formula & space group & system & theory & remark & result & measured \\
\hline
HfTiS$_4$ & P2/m, No. 10 & two-dimensional structure, 1-layer-thick film & r2SCAN+D3(BJ) & - & E$_{vac}$ − E$_{CBM}$ 5.66 eV & - \\
WC-type niobium nitride & P$\bar{6}$m2, No. 187 & (11$\bar{2}$0) face, 4.4 Å thick film & DFT (PBE) & - & work function 3.80 eV & NbN (phase not stated): work function 3.92 eV \\
TiCuAl$_4$ & Cmmm, No. 65 & neutral Va$_{Al}$ defect (site 3 of 5), supercell size: 24 atoms, reference: pure elements & DFT (PBE) & - & energy of formation 0.62 eV & - \\
BiSbTe$_3$ & - & neutral Te$_{Bi}$ defect in a sheet, 20-atom host supercell & r2SCAN meta-GGA & doubtful & work function 4.71 eV & - \\
HfTiS$_2$Se$_2$ & P$\bar{3}$m1, No. 164 & - & DFT-LDA & doubtful: it includes the strain energy of another functional's geometry & E$_f$ -1.35 eV atom⁻¹ & - \\
Pt$_3$Se$_4$S$_2$ & - & two-dimensional structure & DFT (PBE) & - & average nearest-neighbor distance 2.461 Å; geometric thickness (center to center of the outermost atoms) 2.668 Å; cell parameter a 6.382 Å; lattice constant b 11.06 Å; mean Se–neighbor distance (3 nearest neighbors) 2.524 Å; mean S–neighbor distance (3 nearest neighbors) 2.411 Å & - \\
GaAl$_2$ & I4/mmm, No. 139 & (001) face, 17.6 Å thick film & revPBE & - & DOS near E$_F$ (about ±0.2 eV) 0.404 states/eV per atom & - \\
In2GaAlAs4 & Cm & (010) surface, 10.5 Å film & MS2 & doubtful: it includes the strain energy of another functional's geometry & E$_{surf}$ 0.64 J/m2 & - \\
Te & - & (10-11) film, about 15 Å thick, with S for the outermost Te & DFT (PBEsol) & - & work function 5.96 eV & - \\
SiO2 & P1 & N substituting for O (site 6 of 8), 1 in 16 & r2SCAN meta-GGA & - & net spin magnetisation per cell 1 μB; maximum local spin moment 0.579 μB & - \\
Hf2Ti2CN & Cmmm & - & DFT (PBE) & - & theoretical E$_{gap}$ 0.00 eV & - \\
PdNiInSb & - & slab model of the (100) surface, approximately 7 Å thick, indexed in the ordered unit cell, with Au on the outermost In sites & DFT (PBEsol) & - & DOS near E$_F$ (about ±0.2 eV) 0.643 states/eV per atom & - \\
In$_4$PN$_3$ & P$\bar{4}$3m, No. 215 & Ge$_{P}$ defect, 1 of 4 replaced & PET-OMat-S (machine-learned potential) & - & substitutional energy 2.01 eV & - \\
PdSbSe & P213 & (001) surface, 12.6 Å film & DFT (PBEsol) & - & work function 4.78 eV & - \\
WMo$_3$SeTe$_7$ & P3m1, No. 156 & P$_{Te}$ defect (site 5 of 7), 1 of 28 replaced & r2SCAN+rVV10 & - & substitutional energy 0.34 eV & - \\
Mg$_3$ZnSe$_3$S & Amm2, No. 38 & - & DFT (PBEsol) & - & density 4.308 g cm⁻³; average nearest-neighbor distance 2.487 Å; cell parameter a 3.855 Å; lattice constant b 10.42 Å; unit-cell edge length c 7.820 Å; mean S–neighbor distance (6 nearest neighbors) 2.721 Å & - \\
rock-salt hafnium carbide & - & (110) face, 9.8 Å thick film & r2SCAN meta-GGA & doubtful: it includes the strain energy of another functional's geometry & E$_{surf}$ 3.92 J/m2 & HfC (phase not stated): mean surface energy 1.825 J/m² (1773 K, multiphase equilibrium) \\
Ge$_3$Sn$_3$P$_2$N$_6$ & P$\bar{6}$, No. 174 & - & DFT (PBE) & - & DOS near E$_F$ (about ±0.4 eV) 0.181 states/eV per atom & - \\
SiSn & P6$_3$mc, No. 186 & (10$\bar{1}$0) face, 11.1 Å layer with hydrogen surface passivation & HSE06@PBE & - & theoretical E$_{gap}$ 1.40 eV & - \\
TiSiC$_2$ & P3m1, No. 156 & - & PET-OMat-S (machine-learned potential) & - & atomic volume 11.9 Å3/atom & - \\
matlockite-type BaFI & P4/nmm & - & HSE06@PBE & - & theoretical E$_{gap}$ 4.82 eV & - \\
CoCu$_2$S$_4$ & Imma, No. 74 & - & DFT-LDA & doubtful: it includes the strain energy of another functional's geometry & E$_f$ -0.40 eV atom⁻¹ & - \\
PbGeS$_3$ & P2$_1$/c, No. 14 & two-dimensional structure, 1-layer-thick film & HSE06@PBE & - & ionization potential (IP) 6.45 eV & - \\
hexagonal gallium nitride & - & - & WC & - & theoretical lowest direct bandgap 1.959 eV & band gap 3.4 eV (bulk) \\